CsNb4Si4Sb4 [Cmmm] by r2SCAN+rVV10 -> average surface energy of the equilibrium crystal shape 0.65 J m⁻², largest {hkl} Wulff area fraction 53 %, Wulff shape flatness 3, elongation of the Wulff shape 1.02, sphericity of the equilibrium crystal shape 0.76, E_f of a 5 nm nanoparticle -0.252 eV atom⁻¹
orthorhombic Sr11P6O2 [Ibam, orthorhombic], (100) surface by r²SCAN -> γ_surf 0.6 J m⁻²